Calculated properties

GGA-PBEsol predicts that AlAgCoTi [#99] (ε_biax = -3.6% in the (001) plane, all other strains zero) has a min. optical phonon freq. at Γ (imag. as negative) of 120.2 cm^-1.
DFT-LDA predicts that MoSeTe [#187] (-1% (0001) biaxial strain) has a min. optical phonon freq. at Γ (imag. as negative) of 30.26 cm^-1.
MACE-MPA-0 (machine-learned potential) gives PtMoSi [#216] a min. optical phonon freq. at Γ (imag. as negative) of 218.5 cm^-1.
PET-OMat-S (machine-learned potential) gives PdLi2H4 [#139] a min. optical phonon freq. at Γ (imag. as negative) of 222.1 cm^-1.
MACE-MPA-0 (machine-learned potential) gives SnGeO3 [#38] a min. optical phonon freq. at Γ (imag. as negative) of -238.8 cm^-1.
PET-OMat-S (machine-learned potential) predicts that LiRhAl2 [Fm-3m] (+2% biaxial strain in the (001) plane, other dimensions held) has a min. optical phonon freq. at Γ (imag. as negative) of 177.2 cm^-1.
Stillinger-Weber (force field) predicts that Zn5HgSe2Te4 [#156] has a min. optical phonon freq. at Γ (imag. as negative) of 27.48 cm^-1.
SevenNet-l3i5 (machine-learned potential) predicts that BiCuTi [#194] (remark: doubtful: it relaxed to a cell whose proportions differ from the given one's by over 8%) has a min. optical phonon freq. at Γ (imag. as negative) of -53.14 cm^-1.
GGA-PBE gives ZrCdCSe [#156] (+2% [0001] uniaxial strain) a min. optical phonon freq. at Γ (imag. as negative) of 72.07 cm^-1.
GGA-PBEsol predicts that Ge3SSe2 [#164] has a min. optical phonon freq. at Γ (imag. as negative) of -81.91 cm^-1.
PBE+D3(BJ) predicts that WSTe [#160] ([0001], [1-100] shear strain component = +1.5%) has a min. optical phonon freq. at Γ (imag. as negative) of 152.0 cm^-1.
r²SCAN gives MgBi [P-6m2] (+1% biaxial strain in the (0001) plane) (remark: doubtful: it relaxed to a cell whose proportions differ from the given one's by over 8%) a min. optical phonon freq. at Γ (imag. as negative) of 135.8 cm^-1.